Simulation summary

gaseous Mg(OiPr)2⁻, doublet, anion of: diisopropoxomagnesium by ωB97X-D3(BJ) => central atom–ligand distance d(Mg–O) 1.880 angstrom, O–Mg–O angle 122 degrees